Computed values

Task: estimate the r²SCAN result for a nanosheet of HfSSe (under an in-plane biaxial strain of +1.6%).
Answer: EA 5.02 eV

Q: What does PBE+rVV10L give for a sheet of BiSbTe3 (+3.2% biaxial strain in its plane)?
A: The EA is 4.78 eV.

Task: estimate the r²SCAN result for a nanosheet of Br<sub>6</sub>CrGa.
Answer: EA 4.86 eV

Task: estimate the LDA result for a nanosheet of molybdenum(IV) telluride (MoTe<sub>2</sub>) (uniaxial strain ε<sub>yy</sub> = +1.6%, y in-plane and ⊥ shortest lattice vector).
Answer: EA 4.02 eV

Task: estimate the revPBE result for a sheet of IrNbS4.
Answer: EA 4.86 eV

Q: What does GGA-PBEsol give for a nanosheet of ordered In<sub>0.5</sub>Ga<sub>0.5</sub>Se (uniaxial strain ε<sub>xx</sub> = +1%, x ∥ shortest lattice vector) (remark: doubtful)?
A: The EA is 4.48 eV.

Task: estimate the HSE result for a sheet of WMoS4 (+0.75% uniaxial strain along a shortest lattice vector).
Answer: EA 4.07 eV

Task: estimate the r²SCAN result for a nanosheet of AuHO<sub>2</sub> (uniaxial strain ε<sub>xx</sub> = +0.75%, x ∥ shortest lattice vector) (remark: doubtful).
Answer: EA 5.10 eV

Task: estimate the PBE+D2 result for a sheet of GeSb2S4 (remark: doubtful).
Answer: EA 4.94 eV

Task: estimate the HSE06@PBE result for a nanosheet of PtSe<sub>2</sub>Te<sub>2</sub>Zr (under an in-plane biaxial strain of +3%) (remark: doubtful).
Answer: EA 4.43 eV

Q: What does r²SCAN give for a nanosheet of indium(II) sulfide (InS)?
A: The EA is 4.30 eV.

Task: estimate the r²SCAN result for a nanosheet of SSeSn (remark: doubtful).
Answer: EA 5.02 eV